Simulation summary

MgCd2Zn4O7 [Cm] | DSH | calculated widest DOS gap near the Fermi level EF 3.092 eV | calculated electronic gap between occupied and empty levels 3.092 eV
Ni15In4Sn [No. 123] | GGA-PBEsol | elastic stiffness constant C13 152.1 GPa | elastic stiffness constant C33 237.9 GPa | elastic stiffness constant C44 108.2 GPa | largest on-site spin moment 0.253 Bohr magnetons | ν_VRH 0.319
Bi4S5Se [No. 12] | PBEsol+D3 | mh* (harmonic average over directions) 0.861 m₀
MgSc3Pd12 [P4/mmm], neutral Pd vacancy (site 4 of 5), 32-atom cell | r2SCAN+SOC | electronic density of states near the Fermi level (within about 0.4 eV) 0.668 states/eV per atom
ZrNbSn [No. 139], substitutional Sb impurity at the Sn site (SbSn), 1 out of 10 | r2SCAN meta-GGA | cell parameter a 4.052 Å | cell parameter along the c axis 15.53 Å | average distance from the impurity site to the 9 nearest atoms 2.925 Å | volume change per atom -0.050 %
HfTa2WSi2 [Fmm2] | GGA-PBEsol | bulk modulus K 218 GPa
Ba3Pt4Zn7 [P-1], neutral Zn-on-Pt antisite (7-fold site), 28-atom cell | r2SCAN meta-GGA | electronic density of states near the Fermi level (within about 0.4 eV) 0.418 states/eV per atom
HfZrSe4I4 [No. 1] | rev-vdW-DF2 | atomic volume 31.7 Å3/atom
NbWGe4 [No. 12] | SCAN | electronic density of states near the Fermi level (within about 0.2 eV) 0.270 states/eV per atom
Ti4Si2CN [P-3m1], Al substituting for Si, 1 in 8 | r2SCAN meta-GGA | electronic density of states near the Fermi level (within about 0.4 eV) 0.395 states/eV per atom
HfGe5N8 [No. 166], neutral H in an interstitial position (H_i), 28-atom host supercell | r2SCAN meta-GGA | calculated widest DOS gap near the Fermi level EF 1.364 eV | calculated electronic gap between occupied and empty levels 0.000 eV
Mg2Zr3Pd3 [No. 193], neutral Pd-site vacancy (VPd), 32-atom host supercell | SG4 | electronic density of states near the Fermi level (within about 0.4 eV) 0.847 states/eV per atom